Crystal & Space group & Theory & Volume [Å³ per atom] \\
\hline
TlLi$_{2}$Se$_{2}$ & #139 & vdW-DF-cx & 22 \\